DFT results

1. amorphous Ga-Zn oxide (Ga:Zn = 1:1), O atom (bonded to 2 Ga and 1 Zn at 1.84 to 1.92 Å), defect-free, quenched sample 8: LAK on r2SCAN geometries (remark: such values missed their lab check; a learned potential made the glass) C_Q(¹⁷O) 5.30 MHz